DD-r2SCANH with spin-orbit coupling gives BiGaO3 in Pcca a smallest vertical gap relative to the band gap Eg, both from DD-r2SCANH of 0.06 eV.

r2SCAN meta-GGA predicts that a Ga3GeCN3(0 0 1) slab in Pm (remark: may be polar) has a γ_surf of 1.88 J m-2.

r2SCAN meta-GGA gives an Ac5SnTe4(0 0 1) slab in I4/m (remark: on (001), O next to Ac, H to Ac and Sn) a r2SCAN H2O* dissociation barrier of 0.52 eV and a r2SCAN transition-state energy for H2O dissociation of -0.285 eV.

r2SCAN meta-GGA gives In3TeS3 in I-43m a volume of 24.5 Å³/atom.

DFT (PBEsol) predicts that AuTi5N4 in P6_3/mmc has a magnetic moment of 0.00 μB per atom.

G0W0 with spin-orbit coupling gives In28Ga3BO48 in P-1 a computed E_gap of 2.81 eV.

r2SCAN meta-GGA predicts that MnAl3 in I4/mmm has a magnetic moment of 0.00 μB per atom.

r2SCAN meta-GGA gives Cs12Pb11GeBr24Cl12 in P1 a compression modulus of 17 GPa.